With LDA on PBEsol geometries, we obtain for structurally amorphous Pd2Si (melt-quenched) (remark: a learned potential made the glass) a density of states at the Fermi level of 0.31 states/(eV atom) and an energy above the P-62m crystal of 0.155 eV/atom. Calculations on an isolated 0.44 nm thick (0001) slab of tantalum disilicide (space group P6_222) (2 atomic layers) with r2SCAN yield a density of states at the Fermi level of 0.531 states/(eV atom). With r2SCAN, we obtain for an isolated 1.24 nm thick (111) slab of copper (space group Fm-3m) (6 atomic layers) a density of states at the Fermi level of 0.297 states/(eV atom). With RPBE on rescaled r²SCAN geometries, we obtain for a freestanding NW (wire axis ∥ [100], D = 1.06 nm) of rhodium monosilicide (space group P2_13) (32 atoms per repeat, as Rh16Si16) a density of states at the Fermi level of 0.330 states/(eV atom). Calculations on randomly placed Si atoms on Pt sites in Pt2Si (space group I4/mmm) (6.1 per 100 lattice sites, or 9% of the Pt sites) with LDA on PBEsol geometries (remark: even the perfect host changes shape in PBEsol, so it may not keep this structure; many defects may have changed form on relaxing; a cell changed shape, which a film might not allow) yield a density of states at the Fermi level of 0.35 states/(eV atom). Calculations on an isolated 0.67 nm thick (110) slab of wolfram (space group Im-3m) (3 atomic layers, with 7 N atoms/nm² adsorbed in an ordered layer on the top face) with r2SCAN yield a density of states at the Fermi level (per atom of the conductor) of 0.628 states/(eV atom). With LDA on PBEsol geometries, we obtain for Si randomly substituted for V in trivanadium silicide (space group Pm-3n) (6.2 per 100 lattice sites, or 8% of the V sites) a density of states at the Fermi level of 0.96 states/(eV atom). Calculations on a free-standing 0.22 nm thick (100) film of CoSi (space group P213) (4 atomic layers, both faces Co/Si-terminated and cut 0.87 Å above the next Co/Si layer) with r2SCAN (remark: the relaxation wasn't fully converged; magnetic here, unlike the bulk, perhaps spuriously; functionals differ widely on its moments) yield a density of states at the Fermi level of 0.763 states/(eV atom). With RPBE on rescaled r²SCAN geometries, we obtain for a freestanding NW (wire axis ∥ [100], D = 1.52 nm) of columbium (space group Im-3m) (33 atoms per repeat) (remark: functionals differ widely on its moments; its moments gain little, and may vanish with more k-points) a density of states at the Fermi level of 1.38 states/(eV atom). Calculations on a freestanding NW (wire axis ∥ [110], D = 0.48 nm) of ruthenium monosilicide (space group Pm-3m) (6 atoms per repeat, as Ru3Si3) with PBEsol on rescaled r²SCAN geometries yield a density of states at the Fermi level (broadened, with the Fermi level inside its gap) of 0.245 states/(eV atom). With r2SCAN, we obtain for a free-standing 1.33 nm diameter [110] nanowire of Au (space group Fm-3m) (23 atoms per repeat) a density of states at the Fermi level of 0.265 states/(eV atom). Calculations on randomly placed Al atoms on Au sites in AuAl2 (space group Fm-3m) (5.8 per 100 lattice sites, or 17% of the Au sites) with LDA on PBEsol geometries yield a density of states at the Fermi level of 0.27 states/(eV atom). With LDA on PBEsol geometries, we obtain for structurally amorphous W36Si24N40 (melt-quenched) (remark: a learned potential made the glass) a density of states at the Fermi level of 0.32 states/(eV atom). Calculations on an isolated 1.75 nm thick (0001) slab of molybdenum monophosphide (space group P-6m2) (11 atomic layers, both faces Mo-terminated, with 5.5 N atoms/nm² adsorbed in an ordered layer on the top face) with RPBE on rescaled r²SCAN geometries yield a density of states at the Fermi level (per atom of the conductor) of 0.576 states/(eV atom). With RPBE on rescaled r²SCAN geometries, we obtain for an isolated 0.47 nm thick (100) slab of molybdenum (space group Im-3m) (3 atomic layers) a density of states at the Fermi level of 1.24 states/(eV atom). Calculations on an isolated 0.62 nm thick (100) slab of metallic silver (space group Fm-3m) (3 atomic layers) with PBEsol on rescaled r²SCAN geometries yield a density of states at the Fermi level of 0.311 states/(eV atom). With PBEsol, we obtain for a freestanding NW (wire axis ∥ [0001], D = 0.85 nm) of cobalt metal (space group P6_3/mmc) (22 atoms per repeat) (remark: a lower magnetic state may have been missed) a density of states at the Fermi level of 1.25 states/(eV atom). With RPBE on rescaled r²SCAN geometries, we obtain for a freestanding NW (wire axis ∥ [100], D = 1.01 nm) of tantalum monoarsenide (space group I4_1md) (16 atoms per repeat, as Ta8As8) (remark: partly reconstructed from the ideal cut) a density of states at the Fermi level of 0.582 states/(eV atom). Calculations on Si randomly substituted for Co in cobalt disilicide (space group Fm-3m) (5.8 per 100 lattice sites, or 17% of the Co sites) with r²SCAN on PBEsol geometries yield a density of states at the Fermi level of 0.26 states/(eV atom). With r²SCAN on PBEsol geometries, we obtain for random vacancies on the Li sublattice of lithium aluminide (space group Fd-3m) (6.2 per 100 lattice sites, or 12% of the Li sites) a density of states at the Fermi level of 0.13 states/(eV atom). Calculations on Mo randomly substituted for Al in Mo3Al (space group Pm-3n) (12.0 per 100 lattice sites, or 48% of the Al sites) with PBEsol yield a density of states at the Fermi level of 0.62 states/(eV atom). Calculations on an isolated 4.05 nm thick (110) slab of nickel monoaluminide (space group Pm-3m) (20 atomic layers) with r2SCAN yield a density of states at the Fermi level of 0.405 states/(eV atom). Calculations on randomly placed Ti vacancies in TiSi2 (space group Cmcm) (3.0 per 100 lattice sites, or 9% of the Ti sites) with PBEsol yield a density of states at the Fermi level of 0.27 states/(eV atom). Calculations on a free-standing 0.48 nm diameter [001] nanowire of CuAl2 (space group I4/mcm) (6 atoms per repeat, as Al4Cu2) with RPBE on rescaled r²SCAN geometries yield a density of states at the Fermi level (broadened, with the Fermi level inside its gap) of 0.262 states/(eV atom). With LDA on PBEsol geometries, we obtain for Sc randomly substituted for Al in scandium trialuminide (space group Pm-3m) (12.0 per 100 lattice sites, or 16% of the Al sites) a density of states at the Fermi level of 0.65 states/(eV atom). With r²SCAN on PBEsol geometries, we obtain for Sc randomly substituted for Si in scandium monosilicide (space group Cmcm) (6.2 per 100 lattice sites, or 12% of the Si sites) a density of states at the Fermi level of 0.61 states/(eV atom). Calculations on an isolated 0.68 nm thick (110) slab of tungsten silicide (space group I4/mmm) (3 atomic layers, with 5.6 N atoms/nm² adsorbed in an ordered layer on the top face) with r2SCAN yield a density of states at the Fermi level (per atom of the conductor) of 0.640 states/(eV atom). Calculations on random vacancies on the Rh sublattice of rhodium aluminide (space group Pm-3m) (6.1 per 100 lattice sites, or 12% of the Rh sites) with r²SCAN on PBEsol geometries yield a density of states at the Fermi level of 0.23 states/(eV atom). With RPBE on rescaled r²SCAN geometries, we obtain for an isolated 3.13 nm thick (001) slab of moly disilicide (space group I4/mmm) (24 atomic layers, both faces Si-terminated and cut 1.29 Å above the next Mo layer) a density of states at the Fermi level of 0.159 states/(eV atom). With PBEsol + non-self-consistent spin-orbit coupling on rescaled r²SCAN geometries, we obtain for an isolated 1.81 nm thick (111) slab of ruthenium monoaluminide (space group Pm-3m) (21 atomic layers, both faces Al-terminated) a density of states at the Fermi level of 0.844 states/(eV atom). Calculations on an isolated 0.47 nm thick (10-10) slab of osmium (space group P6_3/mmc) (4 atomic layers, both faces Os-terminated and cut 0.79 Å above the next layer) with r2SCAN yield a density of states at the Fermi level of 1.08 states/(eV atom). With RPBE on rescaled r²SCAN geometries, we obtain for an isolated 0.41 nm thick (110) slab of iridium (space group Fm-3m) (3 atomic layers) a density of states at the Fermi level of 1.81 states/(eV atom).